amorphous phase of InGaZnO4 (3 K/ps quench), O atom (bonded to 1 In, 1 Ga and 2 Zn; 3.49 Å from the defect) at interstitial H (charge -1; as H on metal; nearest metals In at 1.7 Å, Zn at 2.5 Å, Ga at 2.7 Å, Ga at 2.7 Å and Ga at 3.6 Å); LAK on r²SCAN geometries (remark: such values missed their lab check; a learned potential made the glass; usually not the lowest form at this charge; includes a lasting rearrangement of the glass); ¹⁷O C_Q: 3.31 MHz